According to rev-vdW-DF2, CHOH adsorbed on Rh(111) precovered with 1.3 acac per nm² (1.57 nm² cell, acac: acetylacetonate) has a d_min(C–Rh), adsorbate C to surface Rh of 2.04 Å, a d_min(H–Rh), adsorbate H to surface Rh of 1.97 Å, a carbon–hydrogen bond length in the adsorbate of 1.16 Å, a carbon–oxygen bond length in the adsorbate of 1.34 Å and an oxygen–hydrogen bond length in the adsorbate of 1.02 Å. According to PBEsol ΔSCF on r2SCAN+rVV10 geometries, a W atom (in F5W; bonded to 5 F, and to O of the surface) of the adsorbed product of the step WF6 → WF5* + F* on 0.25 ML O(hcp)/Ru(0001)-(2×2) (0.99 nm⁻² coverage) (remark: its lab check passed, but had no case like this; its calibration, in a metal, may not carry over; the product may have lower forms; less sure for a transition metal in a compound) has a BE(W 4f7/2) relative to the Fermi edge with single-line experimental calibration of 34.25 eV. At the B3LYP-D4/C-PCM level, the third transition state in the aqueous cleavage of the Si-O bond of SiF3-OZr(OH)3 (a cluster model of a silicate of Zr) by HF2⁻ (3 further explicit waters, etchant at 1 mol/L, associative path; at this point: Si-F forms) shows a length of the Si–O bond to the leaving group of 1.715 Å, an absolute value of the imaginary frequency of 66 cm-1, a Si···F distance for the bond being formed of 2.994 Å and an angle of the bond being formed to the leaving-group bond of 72 deg. At the TASK on r2SCAN geometries level, lanthanum-doped P6₃mc ZnO with 1.39% substitution on the zinc sublattice (5.9×10²⁰ dopant atoms/cm³) (periodically doped with neutral impurities, r2SCAN cell parameters from before doping, excluding SOC) (remark: not checked against measurements) shows a number of delocalised electrons contributed per dopant of 1. According to CCSD(T)//ωB97X-D3(BJ), gaseous InBr3(OMe2) (name: tribromo(dimethyl ether)indium) (remark: not checked against measurements) has a vertical IE of 10.28 eV, an adiabatic ionization potential of 9.51 eV, a vertical electron affinity of 0.40 eV, an EA_ad (anion is a loosely bound fragment complex) of 1.62 eV and a VDE (anion optimizes to a loose complex of fragments) of 3.49 eV. At the rev-vdW-DF2 level, an ordered monolayer of the thiol C12H23F3S (R-SH → RS* + H*, R = 12,12,12-trifluorododecyl, H* on a surface anion) on bare rutile SnO2(110) (3.11 molecules per nm², 2 per cell) (remark: sensitive to the slab's thickness) shows a N_gauche in the tails of 0 per cell, a mean number of adsorbate–substrate bonds of 1 per molecule and an average S(molecule)–Sn(surface) bond distance of 2.51 Å. According to r²SCAN, In on Ge's site next to In on Ge's site in diamond-cubic Ge (Fd-3m) (at the measured lattice, charge 0) has a mean Bader charge per atom for 6 Ge atoms lying 3.2 Å from the defect center of -0.13 e, a mean Bader charge per atom for 2 Ge atoms lying 4.3 Å from the defect center of 0.01 e, a mean Bader charge per atom for 4 Ge atoms lying 5.0 Å from the defect center of 0.00 e and a mean Bader charge per atom for 2 Ge atoms lying 5.1 Å from the defect center of 0.01 e. According to HSE06, a substitutional B impurity neighboring interstitial Cr in diamond cubic Si (#227) (total magnetic moment 4 μB for q = +1 and 5 μB for q = 0) (remark: such values missed their lab check) has an emission bandwidth at 0 K for electron capture by a center of charge +1 of 0.06 eV. According to HISS, O vacancy near the amorphous La2O3/amorphous HfO2 interface (4.5 Å deep in the a-La2O3 layer measured from interface 2, bonded to 4 La) (remark: one site in one model; not converged with the cell's size; a lower structure may be missing; the same calculation in HSE06 missed its lab check) has an effective correlation energy U_eff at charge state +1 of 0.88 eV. At the r²SCAN level, C on N's site in BN (F-43m) (net spin 0 μB at charge +1 and 1 μB at charge 0) (remark: one charge would lose its carrier to a band; such energies were too low in their lab check) shows a vertical luminescence energy for conduction-band electron capture, initial defect charge +1 of 4.72 eV and a vertical optical transition energy for hole ionization at q = +1 of 0.27 eV. At the ωB97X-D3(BJ) level, the silyl-transfer reaction BBr3 + SiHCl3 → BBr2SiCl3 + HBr in the gas phase shows a ΔS_rxn at 298 K and 1 bar of -6.9 J/(mol K) and a ΔZPE of reaction of -6.6 kJ mol⁻¹. According to r²SCAN, layered hexagonal (held flat) Al0.75Sc0.25N with Zr on 6.25% of the cation sites and compensating vacancies on 2.08% of the cation sites (clamped to the wurtzite phase's (0001) plane at -1% biaxial strain, one quasi-random Al32Sc12Zr3N48 cell) (remark: not checked against measurements) has an a-axis lattice constant of 3.246 Å and a c-axis lattice constant of 4.583 Å. According to r2SCAN+rVV10, rock-salt CaO with 8 Be for Ca in 16 formula units (one quasi-random cell, stress-free, space group P1) (remark: not checked against measurements; the rock-salt cell is probably only metastable; the rock-salt cell is partly reconstructed) has an O weight at the valence band maximum (VBM) of 0.94, a Ca weight at the valence band maximum (VBM) of 0.06, a normalised weight w_Ca at the conduction band edge of 0.60, a normalised weight w_O at the conduction band edge of 0.32 and a normalised weight w_Be at the conduction band edge of 0.08. At the ωB97M-V//ωB97X-D3(BJ) level, the gas-phase dissociative ionization e⁻ + NbF4(NHtBu) → NbF3(NHtBu) + F⁺ + 2 e⁻ (remark: not checked against measurements) shows a thermochemical threshold E_th(0 K) of 22.62 eV. According to TASK on r2SCAN geometries, SnO2 (P42/mnm) with V on 4.17% of the Sn sites (1.1×10²¹ cm⁻³) (periodic array of neutral dopants, at the undoped r2SCAN lattice, no spin-orbit coupling) (remark: not checked against measurements) has a mean energy of the third-lowest minority-spin V d level in the conduction band (above the valence band edge) of 5.43 eV, a bottom of the third-lowest minority-spin V d level in the conduction band (above the valence band edge) of 4.92 eV, a top of the third-lowest minority-spin V d level in the conduction band (above the valence band edge) of 6.08 eV, a filling of the third-lowest minority-spin V d level in the conduction band of 0.0 % and a share on V of the third-lowest minority-spin V d level in the conduction band of 46 %. At the binary-encounter-Bethe (BEB) theory on G0W0 levels//ωB97X-D3(BJ) level, gaseous VO(OMe) (name: methoxooxovanadium) (remark: not checked against measurements) shows a peak value of the total electron ionisation cross-section Q_ion of 10.9 Å² and an electron ionization (EI) cross-section peak energy of 86 eV.